DFT results

DFT (r2SCAN) predicts that NbTiMg7O6N3 (space group P3m1) has a net spin moment of 0.0 μ_B/atom.

r2SCAN+U predicts that Cu6TiGeTa6O22 (space group R-3) has a net spin moment of 0.0 μ_B/atom.

DFT (r2SCAN) predicts that LiZrAlC2 (lithium zirconium aluminum carbide) (space group P2/m) has a net spin moment of 0.0 μ_B/atom.

DFT (r2SCAN) gives ScTi4N6 (scandium titanium nitride) (space group Cmcm) a net spin moment of 0.0 μ_B/atom.